crystal  symmetry  system  method  result
arsenopyrite-type RuSbTe  P2_1/c, #14  -  r2SCAN+rVV10  volume 22.1 Å^3/atom
TaOI3  P21/m  (10-1) surface  r2SCAN+rVV10  specific surface energy 0.11 J m-2
NaLiBe3O4  I4_1/a, #88  -  DD-RSH-CAM  calculated energy band gap 10.13 eV
MgHfSe3  Fddd, #70  -  DFT-HSE06  calculated energy band gap 1.75 eV